First-principles data

CoHf2As2 (#194) by r2SCAN meta-GGA → ⟨V_Bader⟩(Hf) 13.9 Å^3, ⟨V_Bader⟩(Co) 12.9 Å^3, ⟨V_Bader⟩(As) 22.0 Å^3
Sr2CN2I2 (#12) by r2SCAN+rVV10 → elastic tensor component C46 1.6 GPa